Computed values

Task: estimate the B3LYP-D4/C-PCM with no outer waters result for aqueous [Sn(C2H4O2)(OH)(H2O)2]⁺ (distorted seesaw, singlet, ligand bound by 1 carboxyl O, protonated at carboxyl O; ligand, in any protonation state: acetate).
Answer: Sn–O coordination distance for the bound carboxyl group 2.457 angstrom, Sn–O distance to the hydroxido ligand 2.110 angstrom, shortest tin–water bond length 2.371 angstrom and length of the longest tin–water bond 2.494 angstrom